DFT results

When LiAgF4 [C2/c, monoclinic] is calculated with HSE06 hybrid DFT, the calculated band gap with spin-orbit coupling is 3.32 eV.
We ran HSE06 hybrid DFT on InAlS2 [C2/c, monoclinic] (carriers: holes) and found that its hole mass in HSE06, in the lightest direction is 0.43 mₑ, its hole mass in HSE06, in the heaviest direction is 3.04 mₑ, its assured density-of-states mass of the holes in HSE06 is 1.21 mₑ, its complexity factor of the holes in HSE06 is 1.5, its assured complexity factor of the holes in HSE06 is 1.5 and its least vertical distance from the holes' band to the next, near its edge, in HSE06 is 0.25 eV.